Task: estimate the HSE06 result for N replacing O, plus added F, near the interface of an amorphous SiO$_2$ layer on amorphous InGaZnO$_4$ (1.3 Å from interface 1 on the amorphous InGaZnO$_4$ side) (remark: one site in one model; a metastable level; includes a wider rearrangement of the stack; an unsure charge correction; its depth differs with its charge; this method missed its lab check).
Answer: (+3/+2) charge transition level above the VBM of amorphous InGaZnO$_4$ 1.62 eV

Task: estimate the PBEsol on rescaled r2SCAN geometries result for the interstitial-interstitial H–N complex in Ru in P6$_3$/mmc (96-atom host supercell) (remark: not checked against measurements).
Answer: binding energy (most stable structure identified, positive for attraction and negative for repulsion) 0.008 eV

Q: What does LAK on r2SCAN geometries give for a Ga atom (bonded to 4 O and 1 H; to 4 O without the defect; 1.76 Å from the defect) at interstitial H (charge -1; as H on metal; nearest metals Ga at 1.7 Å, Ga at 1.8 Å, Ga at 2.6 Å, Zn at 2.7 Å and In at 3.1 Å) in amorphous phase of In-Ga-Zn-O with 1:4:1 cation stoichiometry (remark: such values missed their lab check; a learned potential made the glass; usually not the lowest form at this charge; the sign means little, as η is near 1)?
A: The C_Q (e²qQ/h) of ⁷¹Ga is -11.6 MHz.

Q: What does r2SCAN+rVV10 give for the reaction O-H* + Si3H8 → O-SiH2(SiH3)* + SiH4 (first ligand exchange) on hydroxylated monoclinic HfO2(-111), with 2.3 terminal OH and 2.3 bridging OH per nm² (1.31 nm² cell)?
A: The new Si-O bond length in the product is 1.61 Å.

Task: estimate the PW6B95-D3(BJ)//ωB97X-D3(BJ) result for the gas-phase protolysis Al(CH3)I2 + HI → AlI3 + CH4.
Answer: Δ$_r$H(298 K) -136.8 kJ mol⁻¹

Task: estimate the RPBE//r2SCAN+rVV10 result for the reaction Al(dmae)3* → Al vacancy + Al(dmae)3(g) (dmae = 2-dimethylaminoethoxide) at a top Al atom (originally bonded to 5 F) on five-coordinate site of α-AlF$_3$(01-12) (surface area of 1.92 nm² per cell) (remark: not checked against measurements; a state may be metastable; crowded by its periodic images).
Answer: etch product desorption energy 0.59 eV

Q: What does r2SCAN with HSE06 band edges give for a Cd substitutional on Ca in alpha-CaF$_2$ (under the most favourable growth conditions for the dopant, Δμ_Cd = -5.32 eV and Δμ_Ca = -10.54 eV relative to the elemental phases) (remark: a lower state may be missing; an unsure finite-size correction; not checked against measurements)?
A: The formation energy at the VBM for charge state -4 is 34.76 eV.

Task: estimate the RPBE on rescaled rev-vdW-DF2 geometries result for atomic H on the Si-terminated hexagonal MoSi2(10-11) surface (1.4 H/nm², most stable site) (remark: the same calculation in rev-vdW-DF2 missed its lab check on pure metals).
Answer: E$_{ad}$ of H with μ_H = ½ E(H$_2$) (gas-phase molecule, E$_{ad}$ < 0 exothermic) -0.32 eV